DFT results

compound, symmetry, system, theory, remark, result
"free-standing h-BN monolayer with one B vacancy and one Na adatom, at 6% biaxial tensile strain", -, "initial adsorption site, periodic layer of 71 atoms per supercell", r2SCAN+rVV10, -, highest filled level relative to the vacuum (on the atom's side) -5.50 eV; lowest empty level relative to the vacuum (on the atom's side) -4.31 eV
bond scission of adsorbed CH3C that gives CH2C* and H* on rhodium (111), -, -, RPBE//rev-vdW-DF2, -, activation barrier from the adsorbed reactant 1.05 eV
InGaZnO4 (amorphous), -, "O atom (bonded to 2 In, 1 Ga and 1 Zn; 3.67 Å from the defect) at an O vacancy (charge 0; the missing O was bonded to 1 In, 1 Ga and 1 Zn; nearest metals In at 1.8 Å, Zn at 1.9 Å, Ga at 2.3 Å, In at 2.9 Å and In at 3.5 Å)", LAK on r2SCAN geometries, such values missed their lab check; a learned potential made the glass, quadrupole coupling C_Q of ¹⁷O 1.96 MHz
"monolayer MoS2, with one top S in 16 missing", -, "etch step F2(g) → F (on 1 S) + F (on 3 Mo) (F2 breaking its F-F bond), simulation cell of 1.40 nm²", rev-vdW-DF2//r2SCAN+rVV10, not checked against measurements, reaction energy (from the separated reactants to the product) -4.62 eV
amorphous ZrO2 between TiN(001) electrodes with 5.2 more O per nm², -, Zr atom (bonded to 5 O at 1.94 to 2.32 Å; 3.4 Å into the amorphous ZrO2 from the electrode's outer plane) in a stack, LAK ΔSCF on r2SCAN geometries, "atoms' shifts narrowly missed their lab check; one small model of the interface; a final state screened by an electron from the metal, up to 1 eV under the poorly screened one; the shift's zero is unsure by a few tenths of an eV", core-level Zr 3d binding-energy shift (relative to the mean line 3 to 5.5 Å from the metal in the amorphous ZrO2) -0.10 eV
gaseous MoCl3(PMe3), -, name: trichloro(trimethylphosphine)molybdenum, ωB97M-V without VV10//ωB97X-D3(BJ), not checked against measurements; a ground state's spin is unsure, mean static electronic polarizability 21.8 Å³
Ru, "P6_3/mmc, no. 194", "cleavage along the (11-20) plane, cleaved between atomic layers spaced 1.35 Å apart", DFT (r2SCAN), r2SCAN probably overstates the clean faces' magnetism, traction (at a rigid opening of 1.4 Å) 25.3 GPa; traction (at a rigid opening of 1.9 Å) 15.2 GPa; traction (at a rigid opening of 2.6 Å) 7.23 GPa; traction (at a rigid opening of 3.6 Å) 2.20 GPa
CuZr4P, "P4/mcc, no. 124", geometry optimized at the r²SCAN level, LAK + Boltzmann transport with a constant mean free path, the same calculation in r2SCAN missed its lab check, apparent carrier density from the size of the mean Hall coefficient at 295 K 5.10 ×10²² cm⁻³; Hall mobility at 295 K per nm of mean free path 0.695 cm²/(V s)
"SiOCH, modeled as methylated amorphous SiO2 with 2.8 Si-CH3 and 1.4 OH per nm²", -, "reaction Ru(tmm)(CO)3 → Ru(tmm)(CO)2* + CO (Ru(tmm)(CO)3 = tricarbonyl(trimethylenemethane)ruthenium) at a full inhibitor layer of (dimethylamino)trimethylsilane (bound by SiMe3(NMe2) + H* → SiC3H9* + C2H7N; 0.7 per nm²), in-plane cell area 1.45 nm², pressure of the gas 10 Pa", transition-state theory on rev-vdW-DF2//r2SCAN+rVV10, not checked against measurements; one patch of a glass that a learned potential made; the slab may have a lower form; with estimated vibrations, Arrhenius activation energy of the reaction from the adsorbed state (250 °C) 1.89 eV; log10 of the rate constant of the reaction from the adsorbed state in s⁻¹ (250 °C) -5.1; log10 of the reverse rate constant in s⁻¹ (250 °C) 11.0; Arrhenius activation energy of desorption of the gaseous product (250 °C) 0.16 eV; log10 of the rate constant of desorption of the gaseous product in s⁻¹ (250 °C) 12.4; log10 of the reaction probability per collision (250 °C) -19.1
amorphous InGaO_x (In/Ga = 2/1), -, "O atom (bonded to 4 In; 3.25 Å from the defect) at interstitial H (charge -1; as a hydroxyl; nearest metals In at 2.4 Å, In at 2.6 Å, In at 2.7 Å, In at 2.8 Å and Ga at 3.1 Å)", DFT (r2SCAN), "such values missed their lab check; a learned potential made the glass; metals trap two of the electrons, and in HSE06 such forms are almost never as stable as charge +1", quadrupole coupling C_Q of ¹⁷O -2.27 MHz; field-gradient asymmetry η 0.22
amorphous GaZnO_x (Ga/Zn = 2/1), -, "O atom (bonded to 3 Ga; to 2 Ga without the defect; 3.22 Å from the defect) at interstitial H (charge -1; as H on metal; nearest metals Ga at 1.7 Å, Ga at 1.8 Å, Ga at 3.2 Å, Ga at 3.3 Å and Ga at 3.6 Å)", DFT (r2SCAN), such values missed their lab check; a learned potential made the glass; usually not the lowest form at this charge; includes a lasting rearrangement of the glass, quadrupole coupling C_Q of ¹⁷O 5.47 MHz; field-gradient asymmetry η 0.50
carbon–titanium neutral-atom pair in isolation, -, "unrestricted formalism, lowest electronic state obtained", scalar-relativistic r2SCAN, -, net number of unpaired spins (0.1 Å apart) 2; net number of unpaired spins (0.6 Å apart) 2; net number of unpaired spins (0.7 Å apart) 2; net number of unpaired spins (0.8 Å apart) 2; net number of unpaired spins (0.9 Å apart) 2; net number of unpaired spins (1.1 Å apart) 0.00
NO* on Pt(111), -, -, detailed balance with unit sticking on optB88-vdW//rev-vdW-DF2, the same calculation in rev-vdW-DF2 missed its lab check on binding energies, log10 of the desorption rate constant in s⁻¹ (200 °C) -3.6; log10 of the desorption rate constant in s⁻¹ (300 °C) -0.1; log10 of the desorption rate constant in s⁻¹ (400 °C) 2.4
gas-phase unimolecular decomposition of the ZrClBr3 cation to ZrBr3 + Cl⁺, -, -, ωB97M-V//ωB97X-D3(BJ), not checked against measurements, dissociation energy at 0 K 7.40 eV
amorphous InZnO_x (In/Zn = 2/1), -, "O atom (bonded to 4 In; 3.12 Å from the defect) at an O vacancy (charge +2; the missing O was bonded to 3 In and 1 Zn; nearest metals Zn at 1.9 Å, In at 2.3 Å, In at 2.6 Å, In at 2.7 Å and In at 3.2 Å)", LAK on r2SCAN geometries, such values missed their lab check; a learned potential made the glass, quadrupole coupling C_Q of ¹⁷O -1.48 MHz
bare TiN(100), -, "CF3C2H4SH adsorbed, 1.16 nm² cell", r2SCAN+rVV10, not checked against measurements, molecular adsorption energy (negative if bound) -0.99 eV